Within r2SCAN meta-GGA, a (100)-oriented surface of TaNbP₂ (#44) (5.0 Å film) (remark: doubtful: it includes the strain energy of another functional's geometry) is found to have a surface energy per unit area of 2.86 J m-2.